bare Ru(0001) versus methylated amorphous SiO2 (a model of SiOCH), with 2.8 Si-CH3 and 1.4 OH per nm², initial uptake of tricarbonyl(2,3-dimethylbutadiene)ruthenium after the inhibitor aniline (100 Pa; a layer with a one-molecule gap in each cell wherever it stays), precursor at 10 Pa
functional: transition-state theory on optB88-vdW//r²SCAN+rVV10 (no better than guessing on published processes)
remark: r2SCAN+rVV10 missed its lab check on sticking probabilities; first steps on ideal surfaces, not a film's selectivity; one patch of a glass that a learned potential made; the limits are for a further step that takes 1 s or no time; the slab may have a lower form; this approach missed its lab check on selectivity; uptake on Ru(0001) may be too high; uptake on SiOCH is rough
lower limit of log10 of the uptake rate on Ru(0001) over that on SiOCH (250 °C): 9.7
lower limit of log10 of the uptake rate on Ru(0001) over that on SiOCH (350 °C): 9.2
upper limit of log10 of the uptake rate on Ru(0001) over that on SiOCH (250 °C): 11.5
upper limit of log10 of the uptake rate on Ru(0001) over that on SiOCH (350 °C): 11.7